substrate-free HfO$_2$ film with a thickness of 12 cation layers, cut parallel to the (011) plane of the polar Pca21 crystal, polar axis along c, 1×2 supercell, 1 O²⁻ transferred from the negative to the positive surface per 74 Å² by r2SCAN on r2SCAN+rVV10 geometries (remark: not checked against measurements; the bare film is only metastable) -> (E − E$_{bare}$)/N for N charge pairs placed on the film's surfaces -2.831 eV
substrate-free Hf$_{0.5}$Zr$_{0.5}$O$_2$ film with a thickness of 6 cation layers, cut parallel to the (001) plane of the polar Pca21 crystal, c-axis polarization, alternating hafnium and zirconium planes, uptake of 1 OH⁻ per 26 Å² on the positive face and as many H⁺ on the negative face by one-shot HSE06 on r2SCAN+rVV10 orbitals and geometries (remark: not checked against measurements; rough, as the bare film leaves this phase) -> E(products) − E(reactants) per pair of charges put on the faces when the bare slab takes up H$_2$O -0.324 eV
a free-standing (0001) film of 6 cation layers cut from wurtzite (P63mc) ZnO, 2×2 cell, with 4 × (OH⁻ added on the positive face and H⁺ added on the negative face) per 36 Å² cell by PBEsol on r2SCAN+rVV10 geometries (remark: not checked against measurements; unsure, as the film's gap is nearly or fully closed in r2SCAN+rVV10; without spin, though a triplet is lower in r2SCAN+rVV10; includes the effect of the field from its faces' net charge; the bare film is only metastable) -> E(products) − E(reactants) per pair of charges put on the faces when the bare slab takes up H$_2$O -0.654 eV
a free-standing (011) film of 8 cation layers cut from polar orthorhombic (Pca21) ZrO2, polar axis c, with 1 × (F⁻ added on the positive face and O replaced by F on the negative face) per 38 Å² cell by one-shot HSE06 on r2SCAN+rVV10 orbitals and geometries (remark: not checked against measurements; the bare film is only metastable) -> ΔE$_{rxn}$ per surface charge pair for bare slab + HF → modified slab + H$_2$O -3.539 eV, ionisation potential shift relative to the clean slab (measured from the bulk valence band maximum, averaged over the two faces) 1.32 eV
a free-standing (001) film of 6 cation layers cut from θ (C2/m) Al2O3, indexed on a 11.8 × 2.9 × 5.6 Å cell, 2×1 cell, with 2 H2O taken up on each face per 34 Å² cell by one-shot HSE06 on r2SCAN+rVV10 orbitals and geometries (remark: the same calculation in r2SCAN+rVV10 missed its lab check) -> [E(slab + n H$_2$O) − E(bare slab) − n E(H$_2$O)]/n -2.231 eV